Simulation summary

1. LiFe2Ru6Al3 (space group Immm), double counting: fixed, bands: r2scan, kelvin: 600: r2SCAN+DMFT at 600 K with a fixed double counting sensitivity of the electrical resistivity to a factor-of-ten decrease in the assumed scattering rate 61 %
2. Cu3NiO6 (space group Cmmm): r2SCAN+DMFT at 600 K sensitivity of the electrical resistivity to a factor-of-ten decrease in the assumed scattering rate 66 %
3. TlSr2Sm2Ni2O9 (space group Fmm2): r2SCAN+DMFT at 600 K sensitivity of the electrical resistivity to a factor-of-ten decrease in the assumed scattering rate 6 %, κel (DMFT, PM phase, T = 600 K) 1.0 W/m·K, paramagnetic-state power factor at 600 K from dynamical mean-field theory 0.0 μW/(cm K²)
4. Fe3Co2NiSi2 (space group R3m), double counting: fixed, bands: pbesol, kelvin: 600: PBEsol+DMFT at 600 K with a fixed double counting sensitivity of the electrical resistivity to a factor-of-ten decrease in the assumed scattering rate 4 %, paramagnetic-state power factor at 600 K from dynamical mean-field theory 5.8 μW/(cm K²), κel (DMFT, PM phase, T = 600 K) 9.4 W/m·K
5. Ti4Ta4Fe15Si9 (space group F-43m), double counting: fixed, bands: r2scan, kelvin: 600: r2SCAN+DMFT at 600 K with a fixed double counting sensitivity of the electrical resistivity to a factor-of-ten decrease in the assumed scattering rate 14 %, κel (DMFT, PM phase, T = 600 K) 3.4 W/m·K
6. BiNi2O4 (space group Fd-3m): r2SCAN+DMFT at 600 K sensitivity of the electrical resistivity to a factor-of-ten decrease in the assumed scattering rate 38 %, κel (DMFT, PM phase, T = 600 K) 4.7 W/m·K, paramagnetic-state power factor at 600 K from dynamical mean-field theory 2.0 μW/(cm K²)
7. Zr2Co6B (space group Fm-3m): r2SCAN+DMFT at 600 K with a fixed double counting sensitivity of the electrical resistivity to a factor-of-ten decrease in the assumed scattering rate 79 %
8. Er3Fe2C3 (space group Pnma), double counting: fixed, bands: r2scan, kelvin: 600: r2SCAN+DMFT at 600 K with a fixed double counting sensitivity of the electrical resistivity to a factor-of-ten decrease in the assumed scattering rate 27 %, paramagnetic-state power factor at 600 K from dynamical mean-field theory 1.4 μW/(cm K²), κel (DMFT, PM phase, T = 600 K) 6.8 W/m·K
9. Cr3N2 (space group I4/mmm), double counting: following, bands: r2scan, kelvin: 600: r2SCAN+DMFT at 600 K sensitivity of the electrical resistivity to a factor-of-ten decrease in the assumed scattering rate 9 %, paramagnetic-state power factor at 600 K from dynamical mean-field theory 0.2 μW/(cm K²), κel (DMFT, PM phase, T = 600 K) 11.2 W/m·K
10. D019 Co3Pt, double counting: fixed, bands: r2scan, kelvin: 600: r2SCAN+DMFT at 600 K with a fixed double counting sensitivity of the electrical resistivity to a factor-of-ten decrease in the assumed scattering rate 25 %, κel (DMFT, PM phase, T = 600 K) 32.5 W/m·K
11. VPd2 (space group Immm), j: 0.8, double counting: fixed, bands: r2scan, kelvin: 600: r2SCAN+DMFT at 600 K with J = 0.8 eV and a fixed double counting sensitivity of the electrical resistivity to a factor-of-ten decrease in the assumed scattering rate 53 %
12. HfTa3Fe5Sb4 (space group R3m), double counting: fixed, bands: r2scan, kelvin: 600: r2SCAN+DMFT at 600 K with a fixed double counting sensitivity of the electrical resistivity to a factor-of-ten decrease in the assumed scattering rate 20 %, κel (DMFT, PM phase, T = 600 K) 0.5 W/m·K
13. Fe3CoSi4 (space group P3), double counting: fixed, bands: r2scan, kelvin: 600: r2SCAN+DMFT at 600 K with a fixed double counting sensitivity of the electrical resistivity to a factor-of-ten decrease in the assumed scattering rate 35 %, κel (DMFT, PM phase, T = 600 K) 3.2 W/m·K
14. ZrMnCo2As2 (space group I-42d), double counting: fixed, bands: r2scan, kelvin: 600: r2SCAN+DMFT at 600 K with a fixed double counting sensitivity of the electrical resistivity to a factor-of-ten decrease in the assumed scattering rate 0.00 %, paramagnetic-state power factor at 600 K from dynamical mean-field theory 2.9 μW/(cm K²), κel (DMFT, PM phase, T = 600 K) 2.2 W/m·K
15. CrFe3Si4 (space group P21): r2SCAN+DMFT at 600 K with a fixed double counting sensitivity of the electrical resistivity to a factor-of-ten decrease in the assumed scattering rate 33 %, κel (DMFT, PM phase, T = 600 K) 5.2 W/m·K
16. orthorhombic perovskite NdRuO3, double counting: following, bands: r2scan, kelvin: 600: r2SCAN+DMFT at 600 K sensitivity of the electrical resistivity to a factor-of-ten decrease in the assumed scattering rate 20 %, κel (DMFT, PM phase, T = 600 K) 1.3 W/m·K